formula	case	theory	remark	result
vacuum-separated Hf₀.₅Zr₀.₅O₂ (001) slab containing 6 cation planes and constructed from the non-centrosymmetric orthorhombic structure (space group Pca2_1)	polar axis c, Hf and Zr in alternate planes, at +3% biaxial strain, bare, faces named by its polarization as cut	one-shot HSE06 on r²SCAN+rVV10 orbitals and geometries	not checked against measurements; the film left that phase as it relaxed, and what it became depends on the search	surface excess energy per unit area, averaged over both sides and referenced to the equally strained crystal 1.222 J/m²; relative energy (unstrained monoclinic P21/c bulk taken as zero) 502.3 meV per cation
vacuum-separated ZrO₂ (001) slab containing 2 cation planes and constructed from the non-centrosymmetric orthorhombic structure (space group Pca2_1)	polar c axis, 1×2 supercell, 1 O²⁻ added to the positive surface and as many removed from the negative surface per 53 Å² cell, surfaces labeled by the as-cut polarization	one-shot HSE06 on r²SCAN+rVV10 orbitals and geometries	not checked against measurements; the film left that phase as it relaxed, and what it became depends on the search	slab energy in excess of the bulk crystal divided by the total area of both surfaces 1.210 J/m²; energy difference E − Em (m: bulk monoclinic P21/c phase) 1070.0 meV per cation
vacuum-separated HfO₂ (101) slab containing 3 cation planes and constructed from the non-centrosymmetric orthorhombic structure (space group Pca2_1)	c as the polar axis, unpassivated, surface polarity assigned as cleaved	r²SCAN+rVV10	not checked against measurements; the film left that phase as it relaxed, and what it became depends on the search	slab energy in excess of the bulk crystal divided by the total area of both surfaces 1.990 J/m²; energy difference E − Em (m: bulk monoclinic P21/c phase) 1551.5 meV per cation; vacuum level offset ΔE_vac (positive polar face minus negative polar face) 0.00 eV